{"formula": "bare Ru(0001)", "case": "reaction CoCp(CO)2 → Co(C5H5)(CO)* + CO* (CoCp(CO)2 = dicarbonyl(cyclopentadienyl)cobalt), 1.01 nm² cell", "xc": "RPBE//r2SCAN+rVV10", "remark": "not checked against measurements", "ΔEr for forming the adsorbed products from the non-interacting reactants [eV]": -1.83}
{"formula": "SiCl₂ on clean Mo(110)", "case": "associative (non-dissociative) adsorption at 0.89 nm⁻²", "xc": "rev-vdW-DF2", "remark": "the same calculation in r2SCAN+rVV10 missed its lab check; at best metastable, as a reacted form is lower in r2SCAN+rVV10", "adsorption energy, negative when adsorption is favourable [eV]": -3.07}
{"formula": "otherwise H-covered Ge(110)", "case": "reaction P(SiH3)3(g) → P(SiH3)2* + SiH3* (dissociative adsorption) at two bonded surface atoms (bare Ge and bare Ge), 1.36 nm² cell", "xc": "HSE06-D3(BJ)//r2SCAN+rVV10", "remark": "r2SCAN+rVV10 missed its lab check on barriers", "transition-state energy relative to the adsorbed state [eV]": 0.36, "apparent barrier referenced to separated reactants [eV]": -0.93, "ΔE‡_rev [eV]": 1.00, "overall energy barrier (largest rise from any state to a later one) [eV]": 0.36}
{"formula": "α-cristobalite SiO2(101) with 4.9 single silanols per nm²", "case": "band of the Si-O stretch of O bonded to Mo and Si (one mode per cell) at the reacting site after the step O-H* + Mo(NtBu)2(NMe2)2 → O-Mo(NtBu)2(NMe2)* + HNMe2, 1.6 nm² cell", "xc": "r2SCAN+rVV10", "remark": "such values missed their lab check in r2SCAN+rVV10; the product may have lower forms", "harmonic normal-mode frequency [1/cm]": 1060, "harmonic wavenumber with deuterium substituted for hydrogen [1/cm]": 1054}
{"formula": "2×1-reconstructed silicon (001) surface passivated with chlorine", "case": "reaction AsH3(g) + Cl* → AsH2* + HCl(g) (exchange with a surface group; the two bonds swap partners) at a surface Si atom, slab area 2.36 nm² per cell", "xc": "HSE06-D3(BJ)//r2SCAN+rVV10", "remark": "not checked against measurements", "transition-state energy above the adsorbed reactants [eV]": 1.02, "E(TS) − E(separated reactants) [eV]": 0.83, "reverse activation energy relative to the adsorbed products [eV]": 0.48}
{"formula": "the aqueous cleavage of the Si-O bond of SiF3-OSiH3 (a cluster model of SiO2) by HF with acetic acid", "case": "3 further explicit waters, etchant at 1 mol/L, its parts already together, associative path", "xc": "ωB97M-V/SMD//B3LYP-D4", "remark": "this method missed its lab check", "ΔG of the product complex vs. separated reactants (25 °C) [kJ/mol]": 6.3}
{"formula": "low-density a-InGaZnO₄ model with ρ = 5.53 g·cm⁻³", "case": "O atom (of a hydroxyl; neighbours Zn at 1.94 Å (which has 4 O), Ga at 2.02 Å (5 O); H at 0.964 Å; 0.96 Å from the defect) at interstitial H (charge -1; as a hydroxyl; nearest metals Zn at 2.4 Å, Zn at 2.4 Å, Ga at 2.5 Å, In at 2.9 Å and Ga at 2.9 Å)", "xc": "r2SCAN ΔSCF", "remark": "a learned potential made the glass; metals trap two of the electrons, and in HSE06 such forms are almost never as stable as charge +1; includes a lasting rearrangement of the glass; without the cell's charged background, about 0.2 eV higher per unit of positive charge", "O 1s XPS binding energy shift vs. the mean over O atoms in the defect-free film [eV]": 1.21}
{"formula": "non-crystalline HfO₂ with 6.7 surface OH groups per square nanometer", "case": "reaction O-H* + HfCl4 → O-HfCl3* + HCl at a full inhibitor layer of hexanethiol (bound by HexSH + OH* → C6H13S* + H2O; 4.2 per nm²), less one molecule per cell,, simulation cell cross-section 1.19 nm²", "xc": "ωB97M-V//r2SCAN+rVV10", "remark": "not checked against measurements; one patch of a glass that a learned potential made; the separated products may be too high", "energy of the separated products relative to the separated reactants [eV]": -1.29}
{"formula": "Si2N• dangling-bond center near the nitrided SiO₂/Si(110) interface", "case": "0.2 Å from interface 2 on the Si side", "xc": "HSE06", "remark": "one site in one model; one charge is only metastable; the defect moves or rebonds away from this site; this method failed its lab check; includes rebonding", "vertical charge transition level above the Si VBM (charge -1 → 0) [eV]": -0.05, "mass-weighted displacement ΔQ between charge states 0 and -1 [amu^½ Å]": 10.3}
{"formula": "clean Si(001)-2×1", "case": "reaction GeH4(g) → GeH3* + H* (dissociative adsorption; GeH3 goes to the Ge atom and H to the Si atom) at the two atoms of one dimer (bare Si and bare Ge), 2.36 nm² cell", "xc": "transition-state theory on r2SCAN+rVV10", "remark": "this method missed its lab check on barriers", "log10[k(800 °C)/s⁻¹], starting from the adsorbed state": 10.6, "log10[k(1000 °C)/s⁻¹], starting from the adsorbed state": 10.9}
{"formula": "aqueous reaction Ge(OH)₃-OH + HF₂⁻ (Ge–O bond scission)", "case": "associative attack at 1 molar etchant, with 3 more water molecules included explicitly", "xc": "ωB97M-V/C-PCM//B3LYP-D4", "remark": "this method missed its lab check", "ΔG of the product complex vs. separated reactants (25 °C) [kJ/mol]": -22.3}
{"formula": "fluorinated α-Al2O3(0001), with 10.2 F per nm²", "case": "reaction Al(NMe2)3* → Al vacancy + Al(NMe2)3(g) at a top Al atom (originally bonded to 3 F and 3 O), in a rebuilt form of the surface, 1.37 nm² cell", "xc": "r2SCAN+rVV10", "remark": "not checked against measurements; a state may be metastable; the starting site has a lower form; the surface has many rebuilt forms, and lower ones may exist", "E_des of the etch product [eV]": 5.89}
{"formula": "β-Si₃N₄", "sg": "P6₃/m", "case": "B-P pair (B_Si–P_Si), lowest-energy structure taken separately for each charge", "xc": "r²SCAN", "remark": "the supercell may bias an open shell's anisotropy; not checked against measurements", "lowest principal value of the elastic dipole tensor for q = +1, EF = E_VBM (positive = expansive) [eV]": -21.3, "intermediate principal value of the elastic dipole tensor (positive = expansive) for charge state +1, Fermi level at the VBM [eV]": -13.7, "highest principal component of the elastic dipole tensor, P_max (charge state +1, Fermi level at the valence band maximum, positive for expansion of the host) [eV]": -12.3}